Computed values

When rhombohedral Sn₂La₃BiPb₂O₁₂ [R3, rhombohedral] is calculated with GGA-PBEsol, the formation energy is -2.19 eV per atom.

We ran GGA-PBEsol on the Pb_Sb defect (5-fold site) in orthorhombic LaCu₂Sb₂ [Cmme, orthorhombic] (1 in 12) and found that its substitutional energy is 0.70 eV.

We ran r2SCAN meta-GGA on the (11-20) face of trigonal MgCrF₆ [P312, trigonal] (4.8 Å film) and found that its largest local spin magnetic moment μ_spin is 1.654 μ_B.

When the neutral Va_C defect (site 1 of 2) in monoclinic Hf₄Ta₂Al₃C₃ [C2/c, monoclinic] (24-atom cell) is calculated with GGA-PBEsol, the density of states within about 0.4 eV of the Fermi energy is 0.469 states/eV per atom.

We ran HSE06 hybrid DFT on monoclinic Hf₂TiN₂ [C2/m, monoclinic] and found that its density of states within about 0.4 eV of the Fermi energy is 0.287 states/eV per atom.

When monoclinic LiAg₂VS₃Se [Cm, monoclinic] is calculated with HSE06 hybrid DFT (remark: doubtful), the CBM effective mass is 2.61 m_0.

When a (110) surface slab of Cs₂LiFeCl₆ (about 14 Å thick, with F for the outermost Cl) is calculated with r2SCAN meta-GGA, the electron affinity (EA) is 5.08 eV.

We ran HSE06 hybrid DFT on the (110) face of cubic V₃Ru [Fm-3m, cubic] (6.3 Å film) (remark: doubtful: it includes the strain energy of another functional's geometry) and found that its surface energy per unit area is 3.21 J/m2.

When a neutral Cu vacancy (site 2 of 4) in Mg3YCu8 [Cm] (36-atom cell, from the pure elements) is calculated with PET-OMAD-S (machine-learned potential), the E_f is 1.21 eV.

We ran r2SCAN meta-GGA on the Br_Te defect (8-fold site) in tetragonal Ni₆SbTe₂ [I4mm, tetragonal] (1 in 8) and found that its substitutional energy is 1.32 eV.

We ran HSE06 hybrid DFT on the (010) face of orthorhombic SnSi₃ [Imm2, orthorhombic] (6.6 Å film, hydrogen-capped) and found that its theoretical band gap is 1.28 eV.

When a neutral Te vacancy (site 3 of 3) in Mo2Re2S5Te3 [Pm] (48-atom cell, from the pure elements) is calculated with PET-MAD-S 1.6 (machine-learned potential) (remark: doubtful: it includes the strain energy of another functional's geometry), the E_f is 0.54 eV.